With AM05, we obtain for δ-Al3Ni2 (P-3m1) a density of states within about 0.2 eV of the Fermi level of 0.265 states/eV per atom. Calculations on AuNiTi2 (P4mm) ((100) plane strained biaxially by -1.2%) with HSEsol yield a density of states within about 0.2 eV of the Fermi level of 0.470 states/eV per atom, a mean Fermi velocity of 4.263 10⁵ m/s, an energy relative to the unstrained cell of 2.806 meV/atom and a mean in-plane stress, positive in tension of -2.589 GPa. Calculations on Co4GeSi (P4/mmm) (on the lattice of Pt4GeSi) with PBEsol+SOC yield a density of states within about 0.2 eV of the Fermi level of 1.850 states/eV per atom, a largest spin moment on one atom of 0.893 μB and a largest orbital moment on one atom, in size of 0.076 μB. Calculations on SrMgZnSi2 (I-4m2) with WC yield a density of states within about 0.2 eV of the Fermi level of 0.271 states/eV per atom. With r2SCAN, we obtain for NiGe (nickel monogermanide) (P4/nmm) a density of states within about 0.2 eV of the Fermi level of 0.295 states/eV per atom, a mean Fermi velocity of 6.322 10⁵ m/s, a Drude plasma energy (mean over directions) of 5.382 eV, a Drude plasma energy (in the basal plane) of 5.232 eV, a Drude plasma energy (along c) of 5.670 eV and a resistivity times mean free path, ρλ (mean over directions) of 13.32 10⁻¹⁶ Ω m². With SCAN, we obtain for WHfSe2Te2 (P3m1) a density of states within about 0.2 eV of the Fermi level of 0.257 states/eV per atom. Calculations on In3SbTe2 (indium antimony telluride) (Immm) (external pressure of 2 GPa) with PBEsol yield a density of states within about 0.2 eV of the Fermi level of 0.279 states/eV per atom. Calculations on SnPdSb (F-43m) with PBEsol yield a density of states within about 0.2 eV of the Fermi level of 0.586 states/eV per atom and a mean Fermi velocity of 7.366 10⁵ m/s. With HSE06, we obtain for ScAlSi (I4/mmm) a density of states within about 0.2 eV of the Fermi level of 0.333 states/eV per atom. Calculations on TaSb2 (tantalum diantimonide) (Immm) with HSE06 yield a density of states within about 0.2 eV of the Fermi level of 0.640 states/eV per atom. Calculations on CuMo2 (I4/mmm) (at the lattice parameters of Mo2Al) with PBEsol yield a density of states within about 0.2 eV of the Fermi level of 1.038 states/eV per atom, a mean Fermi velocity of 3.041 10⁵ m/s, a Drude plasma energy (mean over directions) of 5.143 eV, a Drude plasma energy (in the basal plane) of 5.259 eV, a Drude plasma energy (along c) of 4.903 eV and a resistivity times mean free path, ρλ (mean over directions) of 7.682 10⁻¹⁶ Ω m². With PBEsol, we obtain for Al3Zn (P-6m2) a density of states within about 0.2 eV of the Fermi level of 0.418 states/eV per atom, a mean Fermi velocity of 10.53 10⁵ m/s, a shear modulus (Hill average) of 20.29 GPa, a Young's modulus (Hill average) of 56.10 GPa, an elastic constant C11 of 123.1 GPa and an elastic constant C12 of 65.24 GPa. With WC, we obtain for ScTe (P63/mmc) (+1.6% biaxial strain in the (0001) plane) a density of states within about 0.2 eV of the Fermi level of 0.560 states/eV per atom, an energy relative to the unstrained cell of 3.153 meV/atom and a mean in-plane stress, positive in tension of 1.276 GPa. With optB88-vdW, we obtain for Al2CuCo (Pmc2_1) a density of states within about 0.2 eV of the Fermi level of 0.443 states/eV per atom. With PBEsol, we obtain for MgZn2Al3 (Cmmm) (on the lattice of MgZn2Ga3) a density of states within about 0.2 eV of the Fermi level of 0.354 states/eV per atom. With LDA, we obtain for Mo5La (P4/mmm) a density of states within about 0.2 eV of the Fermi level of 1.026 states/eV per atom.